First-principles data

Q: What does DFT (r2SCAN) give for HfNbPt2Ge2 (space group Pmn21)?
A: The density of states within about 0.4 eV of the Fermi level is 0.449 states/eV per atom.

Task: estimate the mTASK result for a nanosheet of SnGeTe2 (remark: doubtful).
Answer: ionization energy 4.67 eV